## hafnium niobium fluoride (HfNbF₆) (Fm3̄m, #225)
DFT-r2SCAN results
ΔE_f: -3.16 eV/atom

## Ti-Cu compound Ti₅Cu (Cmmm, #65), fixed V₅Cu cell
DFT-PBEsol results
N(E) within ~0.2 eV of E_F: 1.452 states/eV per atom

## Ca-In-Ga compound CaIn₂Ga₂ (P3̄m1, #164)
PET-OMAD-S (machine-learned potential) results
min. optical phonon freq. at Γ (imag. as negative): 37.37 cm^-1

## Ru-Co-Ag compound RuCo₂Ag (P3m1, #156)
DFT-r2SCAN results
volume: 13.2 Å³/atom

## Fe-Co-Ni compound Fe₂CoNi (F222, #22)
TASK results
magnetic moment: 2.04 Bohr magnetons per atom

## Cu₂InGaSe₂S₂ (Fmm2, #42)
r²SCAN+rVV10 results
ΔE_f: -0.63 eV/atom

## Ti-W-Ga compound Ti₄WGa₃ (P4/mmm, #123)
DFT-PBEsol results
volume: 15.3 Å³/atom

## C₂Cl₄S₂ (P2₁/c, #14)
HSE06+D3(BJ) results
calculated direct gap E_g,dir: 4.304 eV